First-principles data

Compound	Space group	Case	Theory	Remark	Result
copper	Fm-3m	compressive loading in the [110] direction, uniaxial stress state	r2SCAN	past the first instability in r2SCAN	true compressive stress (at 8% compressive strain) 23.8 GPa; true compressive stress (at 10% compressive strain) 34.2 GPa; true compressive stress (at 12% compressive strain) 47.2 GPa; true compressive stress (at 14% compressive strain) 63.2 GPa; true compressive stress (at 16% compressive strain) 82.8 GPa; true compressive stress (at 18% compressive strain) 106.4 GPa
TaN	P-6m2	WC-type structure, in compression along [2-1-10], other stresses relaxed	RPBE	-	true compressive stress (at 12% compressive strain) 102.2 GPa; true compressive stress (at 14% compressive strain) 127.6 GPa; true compressive stress (at 16% compressive strain) 155.4 GPa; true compressive stress (at 18% compressive strain) 186.5 GPa; true compressive stress (at 20% compressive strain) 220.8 GPa
tungsten disilicide	I4/mmm	C11b, compression ∥ [100], all other σ_ij = 0	PBEsol	-	true compressive stress (at 0.8% compressive strain) 3.28 GPa; true compressive stress (at 2% compressive strain) 8.29 GPa; true compressive stress (at 4% compressive strain) 17.0 GPa; true compressive stress (at 6% compressive strain) 25.6 GPa; true compressive stress (at 8% compressive strain) 34.1 GPa; true compressive stress (at 10% compressive strain) 42.0 GPa
aluminum nitride	P63mc	wurtzite, uniaxial compression along [0001], all other stress components relaxed	PBEsol	-	true compressive stress (at 0.8% compressive strain) 2.45 GPa; true compressive stress (at 2% compressive strain) 5.86 GPa; true compressive stress (at 4% compressive strain) 10.8 GPa; true compressive stress (at 6% compressive strain) 14.2 GPa; true compressive stress (at 8% compressive strain) 15.4 GPa; true compressive stress (at 9% compressive strain) 15.2 GPa
SiC	P63mc	4H polytype, in compression along [10-10], other stresses relaxed	r2SCAN	-	true compressive stress (at 12% compressive strain) 63.3 GPa; true compressive stress (at 14% compressive strain) 72.0 GPa; true compressive stress (at 16% compressive strain) 76.7 GPa; true compressive stress (at 16.6% compressive strain) 77.7 GPa; true compressive stress (at 17.3% compressive strain) 77.8 GPa; true compressive stress (at 18% compressive strain) 77.4 GPa
TiN	Fm-3m	in compression along [111], other stresses relaxed	PBEsol	-	true compressive stress (at 21% compressive strain) 68.1 GPa; true compressive stress (at 22% compressive strain) 65.7 GPa
Al	Fm-3m	in compression along [110], other stresses relaxed	PBEsol	past the first instability in r2SCAN	true compressive stress (at 25% compressive strain) 114.1 GPa; true compressive stress (at 25.5% compressive strain) 118.5 GPa
aluminium oxide	R-3c	corundum lattice, compressive loading in the [2-1-10] direction, remaining stresses relaxed to zero	RPBE	-	true compressive stress (at 11% compressive strain) 35.0 GPa; true compressive stress (at 12% compressive strain) 34.2 GPa; true compressive stress (at 14% compressive strain) 25.8 GPa
lithium tantalate	R3c	LiNbO3-type, uniaxial compression along [10-10], other stress components relaxed	RPBE	past the first instability in r2SCAN	true compressive stress (at 18% compressive strain) 43.6 GPa; true compressive stress (at 20% compressive strain) 49.4 GPa; true compressive stress (at 20.5% compressive strain) 49.5 GPa; true compressive stress (at 20.8% compressive strain) 49.1 GPa
silicon dioxide	P3121	low-quartz structure, compression ∥ [0001], zero lateral and shear stresses	r2SCAN	-	true compressive stress (at 12% compressive strain) 13.0 GPa